Calculated properties

We ran r²SCAN+U on Ni3OF5 (Pmn21) and found that its formation energy per atom is -2.00 eV atom⁻¹.
When Y6BiAs3S2 (C2/m, No. 12) is calculated with r²SCAN, the Y 4d orbital occupancy per atom is 2.0, the Bi 6s orbital occupancy per atom is 1.5, the occupied Bi 6s band center relative to the Fermi level is -11.37 eV, the Bi 6p orbital occupancy per atom is 3.8, the occupied Bi 6p band center relative to the Fermi level is -2.69 eV and the As 4s orbital occupancy per atom is 1.5.